DFT results

Q: What does rVV10 give for MoV2S6 [R-3] (+2.4% uniaxial strain along [11-20]) (remark: without LO-TO splitting)?
A: The maximum zone-center phonon frequency (no LO-TO splitting) is 405 cm-1.

Q: What does DFT (PBEsol) give for KS5Tl [Cm] (remark: without LO-TO splitting)?
A: The maximum zone-center phonon frequency (no LO-TO splitting) is 470 cm-1.

Task: estimate the DFT (PBEsol) result for MnPt5 [Cmmm] (remark: without LO-TO splitting).
Answer: maximum zone-center phonon frequency (no LO-TO splitting) 219 cm-1

Task: estimate the r2SCAN meta-GGA result for ordered In2As0.5P0.5Bi [I-4] ((001) biaxial strain, ε_∥ = +1.5%, ε_⊥ = 0) (remark: without LO-TO splitting).
Answer: maximum zone-center phonon frequency (no LO-TO splitting) 279 cm-1

Q: What does CHGNet 0.3.0 (machine-learned potential) give for CSi3 [Imm2] (biaxial ε_∥ = -4.5%, (001) plane) (remark: without LO-TO splitting)?
A: The maximum zone-center phonon frequency (no LO-TO splitting) is 777 cm-1.

Q: What does PET-OMAD-S (machine-learned potential) give for ordered Sn0.5Ge0.25Si0.25 [P-4m2] (remark: without LO-TO splitting)?
A: The maximum zone-center phonon frequency (no LO-TO splitting) is 332 cm-1.

Q: What does HSE06 hybrid DFT give for AgLaSi [I4_1md] (biaxial ε_∥ = -1.2%, (001) plane) (remark: without LO-TO splitting)?
A: The maximum zone-center phonon frequency (no LO-TO splitting) is 297 cm-1.

Q: What does DFT (PBEsol) give for In4AlAs4Sb [R3m] (remark: without LO-TO splitting)?
A: The maximum zone-center phonon frequency (no LO-TO splitting) is 348 cm-1.

Task: estimate the PET-OMat-S+D3(BJ) (machine-learned potential) result for hafnium trisulfide [P2_1/m] (+4.5% uniaxial deformation along [010]) (remark: without LO-TO splitting).
Answer: maximum zone-center phonon frequency (no LO-TO splitting) 527 cm-1
Experiment gives unstrained HfS3 (P21/m) a highest zone-centre phonon of 525 cm⁻¹ (Bu diatomic S-S stretch, infrared transmission).

Q: What does PET-OMAD-S (machine-learned potential) give for marcasite iron ditelluride [Pnnm] (remark: without LO-TO splitting)?
A: The maximum zone-center phonon frequency (no LO-TO splitting) is 263 cm-1.

Task: estimate the r2SCAN meta-GGA result for Cd2MgSe3 [Cmc2_1] (biaxial ε_∥ = +1%, (001) plane) (remark: without LO-TO splitting).
Answer: maximum zone-center phonon frequency (no LO-TO splitting) 275 cm-1

Q: What does DFT (PBEsol) give for Hg3CdSe2Te2 [R3m] (remark: without LO-TO splitting)?
A: The maximum zone-center phonon frequency (no LO-TO splitting) is 166 cm-1.

Q: What does MACE-MPA-0 (machine-learned potential) give for PtTa [Pmma] (-1% uniaxial deformation along [001]) (remark: without LO-TO splitting)?
A: The maximum zone-center phonon frequency (no LO-TO splitting) is 148 cm-1.

Q: What does HSE06 hybrid DFT give for In2AlGaS4 [I-42m] (remark: without LO-TO splitting)?
A: The maximum zone-center phonon frequency (no LO-TO splitting) is 483 cm-1.

Q: What does DFT (PBEsol) give for Pb3SSnTe3 [R3m] (-2% uniaxial deformation along [0001]) (remark: without LO-TO splitting)?
A: The maximum zone-center phonon frequency (no LO-TO splitting) is 181 cm-1.

Task: estimate the DFT (PBEsol) result for Cl6GaIn2Na [R-3] (remark: without LO-TO splitting).
Answer: maximum zone-center phonon frequency (no LO-TO splitting) 286 cm-1

Task: estimate the vdW-DF-cx result for IrPt2Al2 [P-3m1] (remark: without LO-TO splitting).
Answer: maximum zone-center phonon frequency (no LO-TO splitting) 363 cm-1

Task: estimate the DFT (PBEsol) result for CoFeGe2Sc [I-4m2] (remark: without LO-TO splitting).
Answer: maximum zone-center phonon frequency (no LO-TO splitting) 348 cm-1

Task: estimate the vdW-DF2 result for Ca2CuInP2 [P-6m2] (remark: doubtful: it relaxed to a cell whose proportions differ from the given one's by over 8%; without LO-TO splitting).
Answer: maximum zone-center phonon frequency (no LO-TO splitting) 249 cm-1

Task: estimate the PET-OMat-S (machine-learned potential) result for B19 IrW (biaxial ε_∥ = -0.75%, (100) plane) (remark: without LO-TO splitting).
Answer: maximum zone-center phonon frequency (no LO-TO splitting) 185 cm-1

Q: What does PET-OMAD-S (machine-learned potential) give for defect chalcopyrite CdAl2Te4 [I-4] (remark: without LO-TO splitting)?
A: The maximum zone-center phonon frequency (no LO-TO splitting) is 332 cm-1.

Q: What does HSE06 hybrid DFT give for Co3GeAl2 [P4/mmm] (remark: without LO-TO splitting)?
A: The maximum zone-center phonon frequency (no LO-TO splitting) is 362 cm-1.

Q: What does DFT (PBEsol) give for Mg2C [Fm-3m] (-1.5% biaxial strain in the (001) plane) (remark: without LO-TO splitting)?
A: The maximum zone-center phonon frequency (no LO-TO splitting) is 429 cm-1.

Q: What does HSE06 hybrid DFT give for TiHfCAs [P63mc] (remark: without LO-TO splitting)?
A: The maximum zone-center phonon frequency (no LO-TO splitting) is 541 cm-1.